First-principles data

Ba2ZnSe3 (Pnma)
functional: r2SCAN+rVV10
average phonon frequency of the Ba atoms: 88 cm^-1
average phonon frequency of the Zn atoms: 135 cm^-1
average phonon frequency of the Se atoms: 126 cm^-1

BaAg2SnSe2S2 (C2)
functional: r2SCAN and r2SCAN+rVV10
refractive index n for polarisation along θ = 51° from z, φ = 0° from x: 2.431
refractive index for light polarized along the b axis: 2.607
refractive index for light polarized along the c axis: 2.695

Ag6SeSF2 (P1)
functional: HSE06+SOC
carrier concentration n = p in the undoped material at 900 K: 2.9e+16 cm⁻³

Gd3GaO6 (Cmc2_1)
functional: r2SCAN and HSE06
ε∞: 3.81
ionic permittivity: 10.7
refractive index n: 1.95
double refraction: 0.032
reflectance in the transparent region below the gap: 0.104
high-frequency polarizability α∞: 16.0 Å³ per formula unit

CrTiNbO6 (P4_2nm)
functional: r2SCAN+U
dν/dP of the highest-wavenumber mode: 4.4 cm-1/GPa
mode Grüneisen parameter of the highest-frequency phonon: 1.21
lowest mode Grüneisen parameter γi, excluding modes below 50 cm-1: -5.2
K0: 226 GPa

Na2LiBe2F7 (P-421m)
functional: DFT-r2SCAN
heat of formation: -3.31 eV per atom

Fe2V2O7 (C2/m)
functional: r2SCAN+U
phonon cut-off frequency ν_max: 974 cm^-1
highest Γ-point LO phonon wavenumber: 974 cm^-1
centroid of the phonon DOS: 366 cm^-1
ΘD from the first moment of the phonon DOS: 702 K
maximum phonon gap width Δω_max: 127 cm^-1
ZPE: 68.1 meV/atom

ZnSc2S4 (Fd-3m), electrons
functional: HSE06+SOC
absolute Seebeck coefficient S(T = 900 K) at doping level N = 1e+18 cm⁻³: -492 uV/K
absolute Seebeck coefficient S(T = 900 K) at doping level N = 1e+19 cm⁻³: -297 uV/K
absolute Seebeck coefficient S(T = 900 K) at doping level N = 1e+20 cm⁻³: -127 uV/K

Al2BiP (I-42d)
functional: DFT-r2SCAN
refractive index for light polarized perpendicular to the c axis: 3.258
refractive index for light polarized along the c axis: 3.261

CaAu4Cd2 (I4/mmm)
functional: PBEsol+SOC
a-axis plasma energy: 5.3 eV
Drude plasma energy ħω_p in the c direction: 4.8 eV

La6TeO12 (R-3), at 300 kelvin
functional: DFT-r2SCAN
cutoff frequency for 50% of the phonon heat transport: 55 cm^-1
cutoff frequency for 90% of the phonon heat transport: 128 cm^-1

chromium tetrafluoride (C2/c)
functional: r2SCAN+U+rVV10
remark: without LO-TO splitting
ω_max(Γ): 822 cm^-1